Simulation summary

When a 2D form of Sc2Se3 (bilayer, 0° twist, Se over deeper-lying Se) is calculated with r2SCAN, the electron affinity is 4.89 eV.

We ran LDA on a 2D form of InGaSe2 (2L, θ = 180°, Se atop Se) (remark: doubtful) and found that its electron affinity is 4.41 eV.

We ran HSEsol on a 2D form of ZrSeHI (two monolayers stacked with a 180° twist, selenium above hydrogen) (remark: doubtful) and found that its electron affinity is 2.41 eV.

When a 2D form of In2SeS is calculated with r2SCAN+D3(BJ) (remark: doubtful), the electron affinity is 4.21 eV.

We ran HSE06+D3 on a 2D form of LaFI2 (bilayer, 0° twist, I atop I) and found that its electron affinity is 3.39 eV.

We ran r2SCAN+rVV10 on a sheet of Sb2S2Te (two layers, parallel, S over S) and found that its electron affinity is 4.85 eV.

We ran rVV10 on a sheet of LuOBr (two layers, turned 180°, Br over O) and found that its electron affinity is 3.51 eV.

We ran r2SCAN+rVV10 on a 2D form of CaTlSCl (bilayer, parallel stacking, Tl over Ca) (remark: doubtful) and found that its electron affinity is 5.94 eV.

We ran rev-vdW-DF2 on a 2D form of Ag2BrI (two monolayers stacked with a 180° twist, iodine above silver) (remark: doubtful) and found that its electron affinity is 5.07 eV.

When a 2D form of WSTe (bilayer, parallel stacking, S over W) is calculated with r2SCAN+D3(BJ) (remark: doubtful), the electron affinity is 3.08 eV.

When a sheet of HfSSe (two layers, turned 180°, Se over Hf) is calculated with r2SCAN+D3(BJ) (remark: doubtful), the electron affinity is 4.93 eV.

We ran MS1 on a 2D form of SiS2 (two monolayers stacked with a 180° twist, sulfur above deeper-lying sulfur) and found that its electron affinity is 4.70 eV.

We ran HISS on a sheet of NiO2 (two layers, turned 180°, O over O) and found that its electron affinity is 6.87 eV.

We ran HSE06 on a 2D form of CrSCl (remark: doubtful) and found that its electron affinity is 4.59 eV.

When a sheet of Po2Bi2S (two layers, parallel, Po over S) is calculated with r2SCAN+D3(BJ), the electron affinity is 4.35 eV.

When a sheet of Sb2SSe2 (two layers, turned 180°, Se over S) is calculated with HSE03, the electron affinity is 4.84 eV.